Compound, Symmetry, Case, expt., Method, Remark, Result
trigonal In3GaSe3S, "P3m1, no. 156", +1% (0001) biaxial strain, -, PBE+D3(BJ), doubtful: the gap is so narrow that the bands may be inverted, electron band mass 0.06 m₀
MgZnTe2, P3m1, +2.4% biaxial strain in the (0001) plane, -, DFT-PBEsol, -, lattice strain perpendicular to the (0001) planes -1.657 %
cubic MnZn4, "Im-3m, no. 229", +2% [001] uniaxial strain, -, DFT-PBE, not the ground state, maximum spin magnetic moment on a single atom 2.816 μB; elastic strain energy -0.876 meV per atom; applied uniaxial stress (σ > 0 for tension) 0.524 GPa
BaSrF2Cl2, Imma, -0.75% uniaxial strain along [001], -, TPSS, -, computed band gap Eg 5.93 eV
In2Te5, I4/m, -, In2Te5 (phase not stated): formation enthalpy -175.3 kJ/mol (298.15 K), rev-vdW-DF2, -, ΔHf -0.21 eV per atom
tetragonal Sr2HfNbO6, "P4/mmm, no. 123", -, -, DFT-PBEsol, -, density ρ 6.743 g/cc; average nearest-neighbour interatomic distance 2.190 Å; unit-cell edge length a 4.053 Å; unit-cell parameter c 8.133 Å; average of the 6 shortest interatomic distances from the Nb site 2.021 Å
tetragonal ZrSnS4, "P-4m2, no. 115", -, -, LAK, doubtful: so small a gap may close between the k-points, computed band gap Eg 0.03 eV
Fe, I4/mmm, "-1.5% biaxial strain in the (001) plane, other dimensions held", "unstrained Fe (Im-3m): band gap 0 eV (a metal, no gap)", DFT-PBEsol, -, computed band gap Eg 0.00 eV
orthorhombic YCoSn, "Pnma, no. 62", -, -, DFT-PBE, -, net magnetic moment μ 0.00 μB per atom
monoclinic HfTiTa2Si8, "Pm, no. 6", "(001)-plane biaxial strain: -3.6%, cell clamped out of plane", -, DFT (r2SCAN), -, density of states within about 0.4 eV of the Fermi energy 0.355 states/eV per atom; elastic strain energy 57.58 meV per atom; average in-plane stress (σxx + σyy)/2 (tensile > 0) -18.64 GPa
orthorhombic TaW3S8, "Pmm2, no. 25", -, -, GFN1-xTB (tight binding), -, bulk modulus K 63 GPa
MnC2N2S2, -, nanosheet, -, r2SCAN+rVV10, -, work function Φ 4.47 eV